Calculated properties

* H-elimination step cyclo[C(CH2CH3)CH2CH2CH2CHCH]* → cyclo[C(CH2CH3)CH2CH2CHCHCH]* + H* on an Mo(110) slab: harmonic transition-state theory on RPBE//rev-vdW-DF2 200 °C forward rate constant, log10(k/s⁻¹) 11.4, 300 °C forward rate constant, log10(k/s⁻¹) 11.8, 400 °C forward rate constant, log10(k/s⁻¹) 12.1, common logarithm of the rate constant of the back reaction in s⁻¹ per site, at 300 °C and unit coverages 6.3
* formation of C2H6* and Zn* from Zn(C2H5)* and H* on Ir(111): harmonic transition-state theory on optB88-vdW//rev-vdW-DF2 (remark: the same calculation in rev-vdW-DF2 missed its lab check on barriers) log₁₀(k1/s⁻¹), forward step, per site with θ = 1 for each adsorbed reactant, T = 200 °C 1.2, log₁₀(k1/s⁻¹), forward step, per site with θ = 1 for each adsorbed reactant, T = 300 °C 3.1, log₁₀(k1/s⁻¹), forward step, per site with θ = 1 for each adsorbed reactant, T = 400 °C 4.5, common logarithm of the rate constant of the back reaction in s⁻¹ per site, at 300 °C and unit coverages 2.8
* reaction Mo(CO)6* → Mo(CO)5* + CO* on Si-terminated tetragonal MoSi2(112) precovered with 2.4 Cl per nm², simulation cell of 1.65 nm² in the surface plane: harmonic transition-state theory on rev-vdW-DF2 (remark: this method missed its lab check on clean surfaces' barriers) 200 °C forward rate constant, log10(k/s⁻¹) 4.2, 300 °C forward rate constant, log10(k/s⁻¹) 5.3, 400 °C forward rate constant, log10(k/s⁻¹) 6.0, common logarithm of the rate constant of the back reaction in s⁻¹ per site, at 300 °C and unit coverages 0.2, common logarithm of the reaction probability per surface collision from the gas phase at 300 °C, layer blocking not included -7.5
* reaction SiHOC(CH3)(CHC(CH3)(O))* → acac* + SiH* on Ni/Si-terminated NiSi(010) (axes b < a < c), acac: acetylacetonate: harmonic transition-state theory on r2SCAN+rVV10//rev-vdW-DF2 (remark: the same calculation in rev-vdW-DF2 missed its lab check on barriers) 200 °C forward rate constant, log10(k/s⁻¹) 12.0, 300 °C forward rate constant, log10(k/s⁻¹) 12.1, 400 °C forward rate constant, log10(k/s⁻¹) 12.2, common logarithm of the rate constant of the back reaction in s⁻¹ per site, at 300 °C and unit coverages 5.5
* loss of one Cl atom from adsorbed SiH2Cl to the surface, forming SiH2* and Cl*, on Si-terminated TaSi2(10-12): harmonic transition-state theory on optB88-vdW//rev-vdW-DF2 (remark: the same calculation in rev-vdW-DF2 missed its lab check on barriers) 200 °C forward rate constant, log10(k/s⁻¹) 10.7, 300 °C forward rate constant, log10(k/s⁻¹) 11.1, 400 °C forward rate constant, log10(k/s⁻¹) 11.3, common logarithm of the rate constant of the back reaction in s⁻¹ per site, at 300 °C and unit coverages 7.2
* CH2C(CH2)O* + O* → CH2C(CH)O* + OH* on Ru(10-15): harmonic transition-state theory on RPBE//rev-vdW-DF2 log₁₀(k1/s⁻¹), forward step, per site with θ = 1 for each adsorbed reactant, T = 200 °C -5.0, log₁₀(k1/s⁻¹), forward step, per site with θ = 1 for each adsorbed reactant, T = 300 °C -1.8, log₁₀(k1/s⁻¹), forward step, per site with θ = 1 for each adsorbed reactant, T = 400 °C 0.4, common logarithm of the rate constant of the back reaction in s⁻¹ per site, at 300 °C and unit coverages 0.5
* Br loss from TaNBr3* to give TaNBr2* and Br* on the N-terminated (10-11) facet of epsilon-TaN: harmonic transition-state theory on r2SCAN+rVV10//rev-vdW-DF2 (remark: the same calculation in rev-vdW-DF2 missed its lab check on barriers; no saddle was found on the path) 200 °C forward rate constant, log10(k/s⁻¹) 13.0, 300 °C forward rate constant, log10(k/s⁻¹) 13.1, 400 °C forward rate constant, log10(k/s⁻¹) 13.1, common logarithm of the rate constant of the back reaction in s⁻¹ per site, at 300 °C and unit coverages 6.3
* reaction SiCl* + H* → HCl* + Si* on Ru/Si-terminated CsCl-type RuSi(110): harmonic transition-state theory on RPBE//rev-vdW-DF2 log₁₀(k1/s⁻¹), forward step, per site with θ = 1 for each adsorbed reactant, T = 200 °C -4.2, log₁₀(k1/s⁻¹), forward step, per site with θ = 1 for each adsorbed reactant, T = 300 °C -1.2, log₁₀(k1/s⁻¹), forward step, per site with θ = 1 for each adsorbed reactant, T = 400 °C 0.9, common logarithm of the rate constant of the back reaction in s⁻¹ per site, at 300 °C and unit coverages 12.0
* adsorbed AlH(CH3)2I + adsorbed Cu → adsorbed AlH(CH3)I + adsorbed Cu(CH3) on Al-terminated θ-CuAl2(001): harmonic transition-state theory on RPBE//rev-vdW-DF2 (remark: the surface itself rearranges; the saddle is only one stage's, and another may be higher; DFT didn't follow the whole path) log₁₀(k1/s⁻¹), forward step, per site with θ = 1 for each adsorbed reactant, T = 200 °C 6.8, log₁₀(k1/s⁻¹), forward step, per site with θ = 1 for each adsorbed reactant, T = 300 °C 7.7, log₁₀(k1/s⁻¹), forward step, per site with θ = 1 for each adsorbed reactant, T = 400 °C 8.4
* the reaction Al(N(CH3)2)2Cl* → Al(N(CH3)2)2* + Cl* on Al/Rh-terminated RhAl(110): harmonic transition-state theory on rev-vdW-DF2 (remark: this method missed its lab check on barriers) 200 °C forward rate constant, log10(k/s⁻¹) 8.8, 300 °C forward rate constant, log10(k/s⁻¹) 9.7, 400 °C forward rate constant, log10(k/s⁻¹) 10.4, common logarithm of the rate constant of the back reaction in s⁻¹ per site, at 300 °C and unit coverages 10.6, log10 of the reactive sticking coefficient at 300 °C 0.0
* the reaction CH3CNHC* → CH3CNC* + H* on Rh(111): harmonic transition-state theory on rev-vdW-DF2 (remark: this method missed its lab check on barriers) 200 °C forward rate constant, log10(k/s⁻¹) 0.6, 300 °C forward rate constant, log10(k/s⁻¹) 2.7, 400 °C forward rate constant, log10(k/s⁻¹) 4.2, common logarithm of the rate constant of the back reaction in s⁻¹ per site, at 300 °C and unit coverages 1.7
* decomposition of adsorbed CH3C(CH2)(CH3)NH2 to adsorbed CH3C(CH2)CH3 and adsorbed NH2 on the Cu(111) surface: harmonic transition-state theory on r2SCAN+rVV10//rev-vdW-DF2 (remark: the same calculation in rev-vdW-DF2 missed its lab check on barriers) 200 °C forward rate constant, log10(k/s⁻¹) 2.6, 300 °C forward rate constant, log10(k/s⁻¹) 4.7, 400 °C forward rate constant, log10(k/s⁻¹) 6.2, common logarithm of the rate constant of the back reaction in s⁻¹ per site, at 300 °C and unit coverages 2.7